DFT results

We ran r²SCAN on a Si dangling bond (backed by one Ge, one O and one Si) with added H near the interface of HfO2/SiO2 on Si0.5Ge0.5(001) strained to Si (0.4 Å into the Si0.5Ge0.5 from interface 4, the lower (001) face of Si0.5Ge0.5 against SiO2) (remark: one site in one model; shallow levels aren't counted; a lower structure may be missing) and found that its defect charge q stable over the whole Si0.5Ge0.5 bandgap is 0.00 e.

We ran HISS on an O vacancy in the near-interface region of SiO2 on strained Si0.5Ge0.5(001) (matched to Si) (0.3 Å into the Si0.5Ge0.5 from interface 1) (remark: one site in one model; shallow levels aren't counted) and found that its defect charge q stable over the whole Si0.5Ge0.5 bandgap is 0.00 e.